{"compound": "Ag9Ni", "space_group": "P-6m2, hexagonal", "method": "r2SCAN", "magnetic moment per atom [μB per atom]": 0.05}